First-principles data

* PtSTe3Ti (Pm), Sb substituting for Te (Sb_Te) (site 2 of 3), substituted fraction x = 1/12: PBE+D3(BJ) substitution energy 0.21 eV
* Se (P3_121), Br substitutional (Br_Se), substituted fraction x = 1/27: DFT-PBE computed energy separation between the highest filled and lowest empty states 0.000 eV
* Li2VAlO4, (100) film, about 10 Å thick (on the ordered crystal's own axes), with Co for the outermost V: DFT-r2SCAN ionization energy 3.92 eV
* Hf2O8TiZr (P2): revTPSS (remark: doubtful: it includes the strain energy of another functional's geometry) formation energy from the elements -3.35 eV per atom
* Cu2CdSiSe4 (I-4), Mn substituting for Cu (site 2 of 2), 25% Mn: DFT-PBE net spin magnetization integrated over the cell 4.088 μB, maximum site-projected spin moment 3.660 μB
* Bi2Sb2SeTe5, two-dimensional crystal: DFT-HSE06 computed widest DOS gap near the Fermi level EF 1.113 eV, computed energy separation between the highest filled and lowest empty states 1.113 eV
* GeSiW (Cmcm), Sn substituting for Si (Sn_Si), substituted fraction x = 1/12: MACE-MPA-0 (machine-learned potential) substitution energy 1.83 eV
* fcc Ru, neutral Ru vacancy (V_Ru), relative to the pure elements, supercell of 27 atoms: GFN1-xTB (tight binding) energy of formation 0.67 eV